Calculated properties

Compound, Space group, System, Method, Remark, Result
Hf2Au2Al3Ga, Fmmm, -, DFT-r2SCAN, -, ρ 11.01 g cm⁻³; mean nearest-neighbour (NN) spacing 2.850 Å; unit cell dimension a 7.941 Å; length of lattice vector b 8.179 Å; lattice parameter c 8.377 Å; mean Hf-site bond distance (CN = 12) 2.888 Å
cesium thallium gallium oxide Cs₃Tl₂GaO₆, "C2/m, monoclinic", under biaxial strain of +1.5% in the (010) plane, revPBE0, -, theoretical electronic band gap 3.07 eV
yttrium scandium bismuth telluride Y₂Sc₂BiTe₃, "Cmmm, orthorhombic", -, DFT (LDA), -, density of states within about 0.2 eV of the Fermi energy 0.631 states/eV per atom
calcium copper oxide CaCu₂O₃, "Pmmn, orthorhombic", under biaxial strain of -0.5% in the (001) plane, r²SCAN+D3(BJ)-ATM, -, density of states within about 0.4 eV of the Fermi energy 0.274 states/eV per atom; strain energy per atom 0.347 meV atom⁻¹; ⟨σ∥⟩ (tension positive) -1.008 GPa
molybdenum aluminum germanide MoAlGe, "I4mm, tetragonal", -, PET-OMat-S (machine-learned potential), -, E_form -0.18 eV atom⁻¹
intermetallic RhCd₃Cu₄, "I4/mmm, tetragonal", -, MACE-MPA-0 (machine-learned potential), -, frequency of the lowest Γ-point optical mode (negative values denote imaginary frequencies) 66.95 1/cm
Pd2PtC2, C2, -3% biaxial strain in the (010) plane, DFT-PBEsol, -, theoretical electronic band gap 0.00 eV
intermetallic LaNiBi, "P6₃/mmc, hexagonal", -, PBEsol+DMFT, -, highest long-lived on-site d-electron moment in the paramagnetic (PM) phase 0.046 μ_B; largest instantaneous d-shell magnetic moment 0.949 μ_B; quasiparticle mass enhancement factor m*/mb 1.114
Al2PAs, Pmn21, -, GFN1-xTB (tight binding), -, GH 32.95 GPa; Young's modulus (Voigt–Reuss–Hill average) 85.22 GPa; isotropic Poisson ratio (VRH) 0.293; empirically estimated Vickers hardness 4.975 GPa; longitudinal wave speed cL in a polycrystal 6.035 km/s; transverse sound velocity vt of the polycrystalline aggregate 3.263 km/s
N, P42/mnm, at 2 GPa, rVV10, doubtful: two programs disagree under rVV10, V/N 15.7 A^3/atom
Mo3WTe2S2Se4, Pm, -, DFT-HSE06, -, theoretical minimum vertical band gap 0.837 eV
intermetallic MnFe₄Co₂Pd, "I4/mmm, tetragonal", -, rVV10, -, E_form 0.10 eV atom⁻¹
intermetallic TiWMoCo, "Imm2, orthorhombic", keeping the TiNbMoCo lattice, DFT-r2SCAN, -, isotropic Poisson ratio (VRH) 0.321; longitudinal wave speed cL in a polycrystal 5.382 km/s; transverse sound velocity vt of the polycrystalline aggregate 2.762 km/s; elastic Debye temperature θD 373.5 K
hafnia, "Pa3̄, cubic", -, DFT-r2SCAN, -, average electron effective mass 0.67 m0
titanium lead oxide Ti₃PbO, "Pm3̄m, cubic", -, SevenNet-0 (machine-learned potential), -, bulk modulus 186 GPa
barium calcium ruthenium oxide Ba₂CaRuO₆, "I4/m, tetragonal", -, MACE-MPA-0 (machine-learned potential), not the ground state, V/N 15.0 A^3/atom
lead hafnium sulfide PbHfS₃, "R3c, rhombohedral", under biaxial strain of -1.6% in the (0001) plane, B1WC, -, theoretical electronic band gap 1.86 eV
intermetallic Pd₃InSnBi, "R3, rhombohedral", -, PET-OMAD-S (machine-learned potential), -, single-crystal elastic constant C44 37.16 GPa; isotropic Poisson ratio (VRH) 0.438
strontium vanadium nitride Sr₃VN₃, "Cmcm, orthorhombic", keeping the Sr₃NbN₃ lattice, DFT-HSE06, -, theoretical minimum vertical band gap 2.010 eV
calcium zinc oxide CaZn₂O₃, "P3m1, trigonal", -, DFT-PBEsol, -, theoretical minimum vertical band gap 1.196 eV
Ho₂CN₂O₂, "P3̄m1, trigonal", pressurized to 5 GPa, DFT-PBEsol, -, magnetic moment per atom 1.14 Bohr magnetons per atom
intermetallic YTiZr₆Cu₄, "I4mm, tetragonal", -, DFT (LDA), -, density of states within about 0.4 eV of the Fermi energy 0.782 states/eV per atom
lanthanum molybdenum oxide LaMoO₄, "I4₁/a, tetragonal", -, DFT-PBEsol, -, magnetic moment per atom 0.17 Bohr magnetons per atom
MgCd₂Y₃Au₂Ag, "Amm2, orthorhombic", "Amm2 ordered phase, 67% dissimilar pairs", DFT-PBEsol, -, V/N 22.0 A^3/atom